Calculated properties

| Compound | Space group | Functional | Result |
|---|---|---|---|
| ZnO | P3m1, no. 156 | CHGNet 0.3.0+D3(BJ) (machine-learned potential) | lowest optical phonon at the zone centre (negative if imaginary) 26.32 cm⁻¹ |
| AuScS2 | R-3m, no. 166 | DFT-PBEsol | lowest optical phonon at the zone centre (negative if imaginary) 73.23 cm⁻¹; mean electronic relative permittivity 8.498; long-wavelength refractive index (mean over directions) 2.915 |
| W2Si | I4/mcm, no. 140 | SevenNet-l3i5 (machine-learned potential) | lowest optical phonon at the zone centre (negative if imaginary) 99.28 cm⁻¹ |
| Gd3RbK2S6 | C2/m, no. 12 | DFT-PBEsol | lowest optical phonon at the zone centre (negative if imaginary) 78.78 cm⁻¹ |